{"formula": "carbon substituting for silicon with added hydrogen close to the interface of SiO2 with the (0001) and (000-1) faces of 4H-SiC", "case": "d = 3.8 Å into 4H-SiC, interface 2: SiO2/C-face 4H-SiC(000-1)", "xc": "HSE06", "remark": "one site in one model; not checked against measurements", "ΔE_b (positive if bound) with respect to H_i 7.0 Å deep in the 4H-SiC, E_F = E_CBM(4H-SiC) [eV]": 1.09}